First-principles data

At the r²SCAN level, Mn<sub>3</sub>Ir<sub>4</sub>Ga intermetallic (Pmmm, #47) shows a plasma frequency of 3.25 eV, a root mean square (RMS) electron velocity on the Fermi surface of 3.34 ×10⁵ m/s, a ρ<sub>0</sub> × λ of 19.3 ×10⁻¹⁶ Ω m², a minimum plasma frequency of 0.40 eV, a highest plasma frequency ω<sub>p</sub> in any direction of 4.36 eV and a ρλ product along the best axis of 10.7 ×10⁻¹⁶ Ω m².